First-principles data

- interstitial H at the coincidence interface of Si-terminated CoSi2(111) with N-terminated wurtzite AlN(000-1), area per solute 1.10 nm², supercell with 9:13 surface cells, rotation angle 13.9°, in-plane strains in AlN of 0.7% and 0.7%: r2SCAN meta-GGA (remark: not checked against measurements; an idealized interface, with no sites tried inside the AlN; the conductor would break within itself first) free-surface segregation energy from an interstitial site in bulk CoSi2 (negative if bound) (solute on the CoSi2 fracture surface) -1.44 eV
- B2Rh6Sn5 [P-62m, #189], geometry optimized at the r²SCAN level: r2SCAN meta-GGA mean Fermi velocity 5.77 ×10⁵ m/s